Simulation summary

crystal, functional, remark, result
ligand redistribution Al(C₂H₅)₃(g) + Al(CH₃)₃(g) → Al(C₂H₅)₂(CH₃)(g) + Al(C₂H₅)(CH₃)₂(g), r2SCAN-D4//ωB97X-D3(BJ), not checked against measurements, molar reaction enthalpy Δ_rH at T = 298 K -0.4 kJ/mol
gas-phase reaction CH2CHCHCCCH2 → CH2CHCCCCH2 + H, RPBE//PBE0-D3(BJ), -, enthalpy change for the reaction at 298 K 337.4 kJ/mol